WSi2C3 (P3m1), Sn substituting for C (next to 1 Si and 3 W), 8.33% Sn by HSE06 (remark: doubtful: the cells may differ in a second way, such as a distortion that only some of them made, so their differences needn't come from the stated change) -> density of states within about 0.4 eV of the Fermi level 0.095 states/eV per atom
Sc2Ir5B4 (Fmmm, no. 69) by HSE06 -> density of states within about 0.4 eV of the Fermi level 0.226 states/eV per atom
Zr5Te6 (P-3m1), Mo substituting for Zr (site 2 of 4), 1 in 15 by WC -> density of states within about 0.4 eV of the Fermi level 0.665 states/eV per atom
MgRu4FeGa2 (P4/mmm) by PBEsol (remark: not the ground state) -> density of states within about 0.4 eV of the Fermi level 0.831 states/eV per atom, spin polarisation near the Fermi level 7.94 %, largest spin moment on one atom 2.344 μB